Computed values

At the HSE06 level, KScIn2Br6 [R3] (external pressure of 6 GPa) shows a calculated band gap of 3.0 eV. At the MACE-MPA-0 (machine-learned potential) level, CrRuFeAl [F-43m] shows a longitudinal speed of sound in a polycrystal of 6.203 km/s, a transverse speed of sound in a polycrystal of 3.293 km/s and an elastic Debye temperature of 468.5 K. According to LDA, C10H11NTe [P-1] (external pressure of 4 GPa) (remark: doubtful) has a hole mass (harmonic mean over directions) of 1.698 m_e. According to PBEsol, Fe2IrZn [Cmmm] (spin spiral with a rotation angle of 120°) has a magnetic moment of 0.0 μB per atom. According to r²SCAN, Ag2BiAsSe4 [Imma] (external pressure of 1 GPa) has a longest distance from Ag to its first shell of neighbours of 2.915 Å and a change in volume of -1.455 %. At the PET-OMat-S (machine-learned potential) level, Mo3NbCN3 [Amm2] shows a formation energy of -0.4 eV per atom. At the BEEF-vdW level, Ir3PbB [R-3m] (remark: doubtful: it includes the strain energy of another functional's geometry) shows a formation energy of 0.0 eV per atom. According to LDA, rock-salt AlN ([110] axis strained uniaxially by -1%) has a hole mass (harmonic mean over directions) of 0.615 m_e, an energy relative to the unstrained cell of 1.521 meV/atom and a uniaxial stress, positive in tension of -6.142 GPa. At the r²SCAN level, WIr2 [C2/m] shows a density of 21.45 g/cm³, a mean distance to the nearest neighbour of 2.710 Å, a lattice constant a of 10.03 Å, a lattice constant b of 2.760 Å, a lattice constant c of 6.555 Å and a β of the conventional cell of 104.0 °. At the PBEsol level, La3Mg4Tb [P4/mmm] shows a magnetic moment of 0.7 μB per atom. At the r2SCAN+rVV10 level, Tl2HfBr5I [I4mm] shows a hole mass (harmonic mean over directions) of 0.793 m_e and a median energy of the optical transitions of 6.242 eV. According to HSE06, CoNi [Pnma] (remark: doubtful: the cell isn't fully relaxed) has a formation energy of -0.1 eV per atom. At the HSE06 level, CaSF6 [C2/m] shows a calculated band gap of 5.4 eV. According to r2SCAN+D4, BiInSe3 [R3m] (remark: doubtful) has an electron effective mass of 0.19 electron masses. At the r²SCAN level, GaBAs2 [R3m] shows a shear modulus (Hill average) of 67.29 GPa, a Young's modulus (Hill average) of 163.1 GPa, an elastic constant C11 of 182.3 GPa, an elastic constant C12 of 44.19 GPa and an elastic constant C13 of 40.94 GPa. According to r²SCAN, Nb3V [Cmcm] has a volume of 17 Å³ per atom.